Calculated properties

tetragonal MgHgZn2Te4 (P-4m2, #115), -2.25% uniaxial strain along [100] / PBE / lowest ω_opt(Γ) (< 0 if imaginary) 25.71 cm-1